Simulation summary

Compound & Case & Method & Remark & Result \\
\hline
monoclinic (P21/c) ZrO2 with Al on 6.25% of the cation sites and Ta on 6.25% of the cation sites & clamped to the polar phase's (001) plane at -2% biaxial strain, in its own lowest orientation, one quasi-random Zr28Al2Ta2O64 cell & r2SCAN+rVV10 & - & Z*(Al), mean 3.52 e; Z*(Zr), mean 5.29 e; Z*(Ta), mean 6.33 e; Z*(O), mean -2.62 e \\
Ca/Si co-substituted wurtzite AlN with cation-site fractions of 16.7% Ca and 16.7% Si & (0001) film, -1% epitaxial strain, one Al$_{32}$Ca$_{8}$Si$_{8}$N$_{48}$ SQS supercell & r2SCAN+rVV10 & - & mean in-plane Born effective charge of Al (plane normal to c) 2.58 e; mean BEC of Al along c 2.70 e; mean in-plane Born effective charge of Ca (plane normal to c) 2.21 e; mean BEC of Ca along c 2.21 e; mean in-plane Born effective charge of Si (plane normal to c) 3.10 e; mean BEC of Si along c 3.17 e \\
Mg/Si co-substituted wurtzite Al$_{0.75}$Sc$_{0.25}$N with cation-site fractions of 8.33% Mg and 8.33% Si & zero external stress, random alloy modelled by one Al$_{28}$Sc$_{12}$Si$_{4}$Mg$_{4}$N$_{48}$ SQS & r2SCAN+rVV10 & - & mean in-plane Born effective charge of Al (plane normal to c) 2.61 e; mean BEC of Al along c 2.74 e; mean in-plane Born effective charge of Si (plane normal to c) 3.22 e; mean BEC of Si along c 3.26 e; mean in-plane Born effective charge of Sc (plane normal to c) 2.99 e; mean BEC of Sc along c 3.29 e \\
Al-doped tetragonal (P42/nmc) Hf$_{0.5}$Zr$_{0.5}$O$_{2}$ with Al on 6.25% of cation sites and compensating vacancies on 1.56% of O sites & epitaxially strained to the (111) plane of the polar phase at -1% biaxial strain, in its own lowest-energy orientation, single Hf$_{15}$Zr$_{15}$Al$_{2}$O$_{63}$ SQS & r2SCAN+rVV10 & the tetragonal cell is distorted, and is tetragonal only on average & Z*(Al), mean 3.27 e; Z*(Hf), mean 5.19 e; Z*(Zr), mean 5.30 e; Z*(O), mean -2.60 e \\
wurtzite Al0.75Sc0.25N with Ca on 2.08% of the cation sites and O on 2.08% of the anion sites & stress-free, one quasi-random Al35Sc12CaN47O cell & r2SCAN+rVV10 & - & mean in-plane Born effective charge of Al (plane normal to c) 2.61 e; mean BEC of Al along c 2.72 e; mean in-plane Born effective charge of Sc (plane normal to c) 3.00 e; mean BEC of Sc along c 3.24 e; mean in-plane Born effective charge of Ca (plane normal to c) 2.26 e; mean BEC of Ca along c 2.30 e \\
wurtzite Al0.67Sc0.33N with La on 8.33% of the cation sites & stress-free, one quasi-random Al28Sc16La4N48 cell & r2SCAN+rVV10 & - & mean in-plane Born effective charge of Al (plane normal to c) 2.67 e; mean BEC of Al along c 2.74 e; mean in-plane Born effective charge of Sc (plane normal to c) 3.05 e; mean BEC of Sc along c 3.33 e; mean in-plane Born effective charge of La (plane normal to c) 3.83 e; mean BEC of La along c 3.77 e \\
Al+Nb co-substituted HfO$_{2}$ with the tetragonal P42/nmc structure (cation-site fractions: 6.25% Al, 6.25% Nb) & epitaxially strained to the (001) plane of the polar phase at 0% biaxial strain, in its own lowest-energy orientation, single Hf$_{28}$Al$_{2}$Nb$_{2}$O$_{64}$ SQS & r2SCAN+rVV10 & the tetragonal cell is distorted, and is tetragonal only on average & Z*(Al), mean 3.25 e; Z*(Hf), mean 5.17 e; Z*(Nb), mean 6.06 e; Z*(O), mean -2.55 e \\
wurtzite AlN doped with 8.33% Sc on the cation sites & (0001) film, -3% epitaxial strain, one Al$_{44}$Sc$_{4}$N$_{48}$ SQS supercell & r2SCAN+rVV10 & - & mean in-plane Born effective charge of Al (plane normal to c) 2.54 e; mean BEC of Al along c 2.68 e; mean in-plane Born effective charge of Sc (plane normal to c) 3.00 e; mean BEC of Sc along c 3.09 e; mean in-plane Born effective charge of N (plane normal to c) -2.58 e; mean BEC of N along c -2.71 e \\
Zn/Sn co-substituted wurtzite AlN with cation-site fractions of 4.17% Zn and 4.17% Sn & zero external stress, random alloy modelled by one Al$_{44}$Zn$_{2}$Sn$_{2}$N$_{48}$ SQS & r2SCAN+rVV10 & - & mean in-plane Born effective charge of Al (plane normal to c) 2.54 e; mean BEC of Al along c 2.70 e; mean in-plane Born effective charge of Zn (plane normal to c) 1.76 e; mean BEC of Zn along c 1.86 e; mean in-plane Born effective charge of Sn (plane normal to c) 3.14 e; mean BEC of Sn along c 3.47 e \\
tetragonal (P42/nmc) HfO2 with Al on 12.5% of the cation sites and compensating vacancies on 3.12% of the O sites & clamped to the polar phase's (111) plane at -2% biaxial strain, in its own lowest orientation, one quasi-random Hf28Al4O62 cell & r2SCAN+rVV10 & the tetragonal cell is distorted, and is tetragonal only on average & Z*(Al), mean 3.13 e; Z*(Hf), mean 5.10 e; Z*(O), mean -2.51 e \\
Mg/Ta co-substituted wurtzite AlN with cation-site fractions of 16.7% Mg and 8.33% Ta & (0001) film, +2% epitaxial strain, one Al$_{36}$Mg$_{8}$Ta$_{4}$N$_{48}$ SQS supercell & r2SCAN+rVV10 & - & mean in-plane Born effective charge of Al (plane normal to c) 2.61 e; mean BEC of Al along c 2.76 e; mean in-plane Born effective charge of Mg (plane normal to c) 1.82 e; mean BEC of Mg along c 2.05 e; mean in-plane Born effective charge of Ta (plane normal to c) 3.63 e; mean BEC of Ta along c 4.40 e \\
wurtzite AlN doped with 41.7% Er on the cation sites & zero external stress, random alloy modelled by one Al$_{28}$Er$_{20}$N$_{48}$ SQS & r2SCAN+rVV10 & - & mean in-plane Born effective charge of Al (plane normal to c) 2.65 e; mean BEC of Al along c 2.76 e; mean in-plane Born effective charge of Er (plane normal to c) 3.00 e; mean BEC of Er along c 3.22 e; mean in-plane Born effective charge of N (plane normal to c) -2.79 e; mean BEC of N along c -2.95 e \\
wurtzite Al$_{0.83}$Sc$_{0.17}$N doped with 4.17% In on the cation sites & zero external stress, random alloy modelled by one Al$_{38}$Sc$_{8}$In$_{2}$N$_{48}$ SQS & r2SCAN+rVV10 & - & mean in-plane Born effective charge of Al (plane normal to c) 2.58 e; mean BEC of Al along c 2.71 e; mean in-plane Born effective charge of In (plane normal to c) 2.62 e; mean BEC of In along c 2.90 e; mean in-plane Born effective charge of Sc (plane normal to c) 2.99 e; mean BEC of Sc along c 3.22 e \\
wurtzite AlN doped with 33.3% Sb on the cation sites & zero external stress, random alloy modelled by one Al$_{32}$Sb$_{16}$N$_{48}$ SQS & r2SCAN+rVV10 & the gap is narrow, which makes responses unsure & mean in-plane Born effective charge of Al (plane normal to c) 2.80 e; mean BEC of Al along c 2.91 e; mean in-plane Born effective charge of Sb (plane normal to c) 3.28 e; mean BEC of Sb along c 3.71 e; mean in-plane Born effective charge of N (plane normal to c) -2.96 e; mean BEC of N along c -3.18 e \\
Ca/Hf co-substituted wurtzite Al$_{0.75}$Sc$_{0.25}$N with cation-site fractions of 2.08% Ca and 2.08% Hf & zero external stress, random alloy modelled by one Al$_{34}$Sc$_{12}$HfCaN$_{48}$ SQS & r2SCAN+rVV10 & - & mean in-plane Born effective charge of Al (plane normal to c) 2.62 e; mean BEC of Al along c 2.72 e; mean in-plane Born effective charge of Sc (plane normal to c) 2.99 e; mean BEC of Sc along c 3.27 e; mean in-plane Born effective charge of Ca (plane normal to c) 2.17 e; mean BEC of Ca along c 2.16 e \\
tetragonal (P42/nmc) Hf0.5Zr0.5O2 with Al on 6.25% of the cation sites, Y on 6.25% of the cation sites and compensating vacancies on 3.12% of the O sites & stress-free, one quasi-random Hf14Zr14Al2Y2O62 cell & r2SCAN+rVV10 & the tetragonal cell is distorted, and is tetragonal only on average & Z*(Al), mean 3.14 e; Z*(Hf), mean 5.16 e; Z*(Zr), mean 5.30 e; Z*(Y), mean 3.97 e; Z*(O), mean -2.59 e \\
wurtzite AlN doped with 16.7% Y on the cation sites & (0001) film, -3% epitaxial strain, one Al$_{40}$Y$_{8}$N$_{48}$ SQS supercell & r2SCAN+rVV10 & - & mean in-plane Born effective charge of Al (plane normal to c) 2.56 e; mean BEC of Al along c 2.68 e; mean in-plane Born effective charge of Y (plane normal to c) 3.30 e; mean BEC of Y along c 3.39 e; mean in-plane Born effective charge of N (plane normal to c) -2.68 e; mean BEC of N along c -2.80 e \\
germanium-doped wurtzite Al$_{0.67}$Sc$_{0.33}$N (6.25% of the cation sites) with 2.08% compensating cation vacancies & zero external stress, random alloy modelled by one Al$_{28}$Sc$_{16}$Ge$_{3}$N$_{48}$ SQS & r2SCAN+rVV10 & - & mean in-plane Born effective charge of Al (plane normal to c) 2.65 e; mean BEC of Al along c 2.75 e; mean in-plane Born effective charge of Sc (plane normal to c) 3.03 e; mean BEC of Sc along c 3.29 e; mean in-plane Born effective charge of Ge (plane normal to c) 3.18 e; mean BEC of Ge along c 3.39 e \\
Mg/Si co-substituted wurtzite AlN with cation-site fractions of 8.33% Mg and 8.33% Si & (0001) film, +2% epitaxial strain, one Al$_{40}$Mg$_{4}$Si$_{4}$N$_{48}$ SQS supercell & r2SCAN+rVV10 & - & mean in-plane Born effective charge of Al (plane normal to c) 2.55 e; mean BEC of Al along c 2.72 e; mean in-plane Born effective charge of Mg (plane normal to c) 1.81 e; mean BEC of Mg along c 1.98 e; mean in-plane Born effective charge of Si (plane normal to c) 3.09 e; mean BEC of Si along c 3.24 e \\
B/La co-substituted wurtzite AlN with cation-site fractions of 12.5% B and 12.5% La & zero external stress, random alloy modelled by one Al$_{36}$B$_{6}$La$_{6}$N$_{48}$ SQS & r2SCAN+rVV10 & - & mean in-plane Born effective charge of Al (plane normal to c) 2.61 e; mean BEC of Al along c 2.77 e; mean in-plane Born effective charge of La (plane normal to c) 3.94 e; mean BEC of La along c 3.94 e; mean in-plane Born effective charge of B (plane normal to c) 2.11 e; mean BEC of B along c 2.46 e \\
polar orthorhombic (Pca21) ZrO2 with Al on 6.25% of the cation sites and compensating vacancies on 1.56% of the O sites & (111) film at -1% biaxial strain, one quasi-random Zr30Al2O63 cell & r2SCAN+rVV10 & the polar phase is strongly distorted & Z*(Al), mean 3.36 e; Z*(Zr), mean 5.33 e; Z*(O), mean -2.64 e \\
Zn/Zr co-substituted wurtzite AlN with cation-site fractions of 12.5% Zn and 12.5% Zr & zero external stress, random alloy modelled by one Al$_{36}$Zn$_{6}$Zr$_{6}$N$_{48}$ SQS & r2SCAN+rVV10 & - & mean in-plane Born effective charge of Al (plane normal to c) 2.62 e; mean BEC of Al along c 2.76 e; mean in-plane Born effective charge of Zr (plane normal to c) 3.87 e; mean BEC of Zr along c 4.31 e; mean in-plane Born effective charge of Zn (plane normal to c) 1.81 e; mean BEC of Zn along c 1.96 e \\
Mg/Zr co-substituted wurtzite AlN with cation-site fractions of 4.17% Mg and 4.17% Zr & zero external stress, random alloy modelled by one Al$_{44}$Mg$_{2}$Zr$_{2}$N$_{48}$ SQS & r2SCAN+rVV10 & - & mean in-plane Born effective charge of Al (plane normal to c) 2.55 e; mean BEC of Al along c 2.71 e; mean in-plane Born effective charge of Mg (plane normal to c) 1.84 e; mean BEC of Mg along c 1.94 e; mean in-plane Born effective charge of Zr (plane normal to c) 3.67 e; mean BEC of Zr along c 4.14 e \\
wurtzite Al$_{0.67}$Sc$_{0.33}$N doped with 4.17% Gd on the cation sites & zero external stress, random alloy modelled by one Al$_{30}$Sc$_{16}$Gd$_{2}$N$_{48}$ SQS & r2SCAN+rVV10 & - & mean in-plane Born effective charge of Al (plane normal to c) 2.65 e; mean BEC of Al along c 2.75 e; mean in-plane Born effective charge of Sc (plane normal to c) 3.02 e; mean BEC of Sc along c 3.27 e; mean in-plane Born effective charge of Gd (plane normal to c) 3.21 e; mean BEC of Gd along c 3.37 e \\
wurtzite AlN with B on 4.17% of the cation sites and La on 4.17% of the cation sites & stress-free, one quasi-random Al44B2La2N48 cell & r2SCAN+rVV10 & - & mean in-plane Born effective charge of Al (plane normal to c) 2.56 e; mean BEC of Al along c 2.72 e; mean in-plane Born effective charge of B (plane normal to c) 2.48 e; mean BEC of B along c 2.25 e; mean in-plane Born effective charge of La (plane normal to c) 3.76 e; mean BEC of La along c 3.84 e \\
wurtzite Al0.67Sc0.33N with B on 8.33% of the cation sites & (0001) film at +2% biaxial strain, one quasi-random Al28Sc16B4N48 cell & r2SCAN+rVV10 & - & mean in-plane Born effective charge of Al (plane normal to c) 2.65 e; mean BEC of Al along c 2.82 e; mean in-plane Born effective charge of Sc (plane normal to c) 3.09 e; mean BEC of Sc along c 3.45 e; mean in-plane Born effective charge of B (plane normal to c) 2.37 e; mean BEC of B along c 2.51 e \\
wurtzite Al$_{0.67}$Sc$_{0.33}$N doped with 16.7% La on the cation sites & (0001) film, +3% epitaxial strain, one Al$_{24}$Sc$_{16}$La$_{8}$N$_{48}$ SQS supercell & r2SCAN+rVV10 & - & mean in-plane Born effective charge of Al (plane normal to c) 2.69 e; mean BEC of Al along c 2.74 e; mean in-plane Born effective charge of Sc (plane normal to c) 3.04 e; mean BEC of Sc along c 3.48 e; mean in-plane Born effective charge of La (plane normal to c) 3.85 e; mean BEC of La along c 3.92 e \\
wurtzite AlN doped with 16.7% Sc on the cation sites & (0001) film, 0% epitaxial strain, one Al$_{40}$Sc$_{8}$N$_{48}$ SQS supercell & r2SCAN+rVV10 & - & mean in-plane Born effective charge of Al (plane normal to c) 2.58 e; mean BEC of Al along c 2.72 e; mean in-plane Born effective charge of Sc (plane normal to c) 2.96 e; mean BEC of Sc along c 3.23 e; mean in-plane Born effective charge of N (plane normal to c) -2.64 e; mean BEC of N along c -2.80 e \\
wurtzite AlN doped with 8.33% Y on the cation sites & (0001) film, -1% epitaxial strain, one Al$_{44}$Y$_{4}$N$_{48}$ SQS supercell & r2SCAN+rVV10 & - & mean in-plane Born effective charge of Al (plane normal to c) 2.55 e; mean BEC of Al along c 2.69 e; mean in-plane Born effective charge of Y (plane normal to c) 3.23 e; mean BEC of Y along c 3.33 e; mean in-plane Born effective charge of N (plane normal to c) -2.61 e; mean BEC of N along c -2.75 e \\
Sr/Ti co-substituted wurtzite AlN with cation-site fractions of 12.5% Sr and 12.5% Ti & zero external stress, random alloy modelled by one Al$_{36}$Sr$_{6}$Ti$_{6}$N$_{48}$ SQS & r2SCAN+rVV10 & - & mean in-plane Born effective charge of Al (plane normal to c) 2.65 e; mean BEC of Al along c 2.76 e; mean in-plane Born effective charge of Ti (plane normal to c) 3.41 e; mean BEC of Ti along c 3.64 e; mean in-plane Born effective charge of Sr (plane normal to c) 2.29 e; mean BEC of Sr along c 2.33 e \\
Li/Si co-substituted wurtzite AlN with cation-site fractions of 8.33% Li and 16.7% Si & zero external stress, random alloy modelled by one Al$_{36}$Si$_{8}$Li$_{4}$N$_{48}$ SQS & r2SCAN+rVV10 & - & mean in-plane Born effective charge of Al (plane normal to c) 2.56 e; mean BEC of Al along c 2.71 e; mean in-plane Born effective charge of Si (plane normal to c) 3.12 e; mean BEC of Si along c 3.15 e; mean in-plane Born effective charge of Li (plane normal to c) 0.87 e; mean BEC of Li along c 0.96 e \\
wurtzite Al$_{0.75}$Sc$_{0.25}$N doped with 8.33% Ga on the cation sites & (0001) film, -2% epitaxial strain, one Al$_{32}$Sc$_{12}$Ga$_{4}$N$_{48}$ SQS supercell & r2SCAN+rVV10 & - & mean in-plane Born effective charge of Al (plane normal to c) 2.60 e; mean BEC of Al along c 2.71 e; mean in-plane Born effective charge of Ga (plane normal to c) 2.62 e; mean BEC of Ga along c 2.72 e; mean in-plane Born effective charge of Sc (plane normal to c) 3.03 e; mean BEC of Sc along c 3.18 e \\